Calculated properties

| Compound | Space group | Case | Functional | Remark | Result |
|---|---|---|---|---|---|
| Tl$_{2}$ZrBr$_{6}$(0 0 1) surface | C2/m, monoclinic | 12.2 Å film | optB88-vdW | - | surface energy σ 0.19 J/m² |
| K5CoSeO2 | P4/mmm | neutral Co vacancy, 36-atom cell | DFT (r2SCAN) | - | mean outward displacement of first-shell atoms from the defect site 0.257 Å; maximum host-atom displacement Δr$_{max}$ 0.257 Å |
| BaAg$_{2}$O$_{2}$ | I4$_{1}$/amd, tetragonal | - | DFT (r2SCAN) | - | theoretical bandgap 2.16 eV |
| VCr2Pd | Ama2 | - | DFT (r2SCAN) | doubtful | formation energy from the elements 0.13 eV per atom |
| RhPd$_{3}$As$_{8}$ | R-3, rhombohedral | - | DFT (r2SCAN) | - | cell length a 8.476 Å; c-axis lattice parameter 10.45 Å |
| MgLaNiAl | - | (110)-oriented film, about 8 Å thick (on the ordered crystal's own axes), with Ga for the outermost Al | hybrid DFT (HSE06) | - | DOS near E$_{F}$ (about ±0.2 eV) 0.490 states/eV per atom |
| Au$_{4}$GeBi$_{2}$ | P2$_{1}$/m, monoclinic | - | DFT (PBEsol) | - | volume per atom 22.0 A^3/atom |
| Nb3In | Pm-3n | Al substituting for In, 1 in 8 | DFT (r2SCAN) | - | DOS near E$_{F}$ (about ±0.4 eV) 1.228 states/eV per atom |